Computed values

IrOs (space group P4/mmm) by r²SCAN -> E_f 0.05 eV per atom
Co2SrO4 (space group Pnma) by r²SCAN -> volume per atom 10.0 Å³/atom
Cr8PdPb7O32 (space group P1) by r²SCAN -> shear modulus μ 19 GPa, Young's modulus E 48 GPa
HfPd5Mg6Br36 (space group P321) by r²SCAN -> density ρ 4.33 g/cm3, energy above the convex hull of competing phases 2 meV/atom, energy of cohesion 2.75 eV per atom
MgSrGe (space group Pnma) by r²SCAN -> density ρ 3.96 g/cm3, energy above the convex hull of competing phases 11 meV/atom, energy of cohesion 3.09 eV per atom
Zn3Mg3Li8S10 (space group Pmm2) by r²SCAN -> bulk modulus B 56 GPa
Pb2RuO6 (space group P42/mnm) by r²SCAN -> calculated band gap Eg 0.00 eV
KSr2HfTi2ON5 (space group P4/nmm) by r²SCAN -> bulk modulus B 109 GPa